Computed values

Q: What does HSE06 ΔSCF on r2SCAN+rVV10 geometries give for a C atom (bonded to 3 H and N; one of 4 alike) of intact adsorbed SiMe2(NMe2)2 on amorphous Al2O3 bearing 7.2 fluorine atoms per square nanometer (coverage 0.90 per nm²) (remark: its lab check passed, but had no case like this; one small patch, and a learned potential made the glass; the surface is metastable, as it has a lower form)?
A: The C 1s binding energy (referenced to the vacuum level of the adsorbate-free surface, calibrated to one measured line) is 292.63 eV.

Q: What does PBEsol ΔSCF on r2SCAN+rVV10 geometries give for a C atom (in C4F5; bonded to 2 C, and to O of the surface) of reacted hexafluorobutadiene (split into C4F5 (on O) and F (on Hf)) on amino-functionalized (001) facet of monoclinic-phase HfO2, carrying 3.8 NH2 bridges and 3.8 OH bridges per nm² (coverage 0.95 per nm²) (remark: its lab check passed, but had no case like this; the surface is metastable, as it has a lower form; other products may be lower)?
A: The C 1s binding energy (referenced to the vacuum level of the adsorbate-free surface, calibrated to one measured line) is 291.04 eV.

Q: What does PBEsol ΔSCF on r2SCAN+rVV10 geometries give for a C atom (bonded to H, C and N; one of 2 alike) of intact adsorbed 1,3-dimethylimidazol-2-ylidene on hydroxylated anatase TiO2(001), with 4.7 terminal OH per nm² (coverage 0.78 per nm²) (remark: the real surface's full reconstruction is left out; at best metastable, as a reacted form is lower)?
A: The C 1s binding energy (referenced to the vacuum level of the adsorbate-free surface, calibrated to one measured line) is 291.40 eV.

Q: What does r2SCAN ΔSCF on r2SCAN+rVV10 geometries give for a C atom (bonded to H, 2 C and Ni; one of 4 alike) of intact adsorbed NiCp2 on Ru(0001), with a quarter layer of O in hcp hollows (2×2) (coverage 0.99 per nm²) (remark: its lab check passed, but had no case like this; partly dissociated, with a bond stretched by over 18%)?
A: The C 1s binding energy (referenced to the Fermi level, calibrated to one measured line) is 283.59 eV.

Q: What does HSE06 ΔSCF on r2SCAN+rVV10 geometries give for a C atom (in C4H12N2Sn; bonded to 3 H and N; one of 4 alike) of the adsorbed product of the step O-H* + O-Sn(NMe2)3* → (O)2Sn(NMe2)2* + HNMe2 (earlier: Sn(NMe2)4 binds at O-H and loses NMe2 as HNMe2) on hydroxylated β-Ga2O3(010), with 5.8 terminal OH and 5.8 bridging OH per nm² (coverage 0.73 per nm²) (remark: its lab check passed, but had no case like this; the product may have lower forms)?
A: The C 1s binding energy (referenced to the vacuum level of the adsorbate-free surface, calibrated to one measured line) is 290.02 eV.

Q: What does r2SCAN ΔSCF on r2SCAN+rVV10 geometries give for a C atom (in C9H24HfN3; bonded to 3 H and C; one of 3 alike) of the adsorbed product of the step O-H* + Hf(NEtMe)4 → O-Hf(NEtMe)3* + HNEtMe on hydroxylated wurtzite ZnO(10-10) with 3.0 on-top OH, 3.0 μ-OH and 3.0 H2O per square nanometre (coverage 0.75 per nm²) (remark: its lab check passed, but had no case like this; the product may have lower forms)?
A: The C 1s binding energy (referenced to the vacuum level of the adsorbate-free surface, calibrated to one measured line) is 289.08 eV.

Q: What does HSE06 ΔSCF on r2SCAN+rVV10 geometries give for a C atom (in C9H21O3Ti; bonded to 3 H and C; one of 6 alike) of the adsorbed product of the step O-H* + Ti(OiPr)4 → O-Ti(OiPr)3* + iPrOH on a-Ta2O5 with OH coverage of 4.7 nm⁻² (coverage 0.79 per nm²) (remark: its lab check passed, but had no case like this; one small patch, and a learned potential made the glass; the surface is metastable, as it has a lower form; the product may have lower forms)?
A: The C 1s binding energy (referenced to the vacuum level of the adsorbate-free surface, calibrated to one measured line) is 289.46 eV.

Task: estimate the RPBE ΔSCF on r2SCAN+rVV10 geometries result for a C atom (bonded to O and Co; one of 6 alike) of gaseous dicobalt octacarbonyl (Co2(CO)8) (isolated molecule).
Answer: C 1s binding energy (referenced to the vacuum level, calibrated to one measured line) 293.48 eV and ΔEB(C 1s) relative to C bound to 4 H in CH4(g) 2.64 eV